We ran DFT-HSE06 on the H-decorated O vacancy close to the interface of Si₄O₅N₂ on Si(001) (within non-crystalline Si₄O₅N₂, 0.6 Å from interface no. 1) (remark: one site in one model) and found that its total spin magnetic moment (q = -1) is 0.00 μ_B, its distance from the H atom to its nearest bonded neighbor, Si, in the -1 charge state is 1.463 Å and its IAO partial charge on H (charge state -1) is -0.17 e.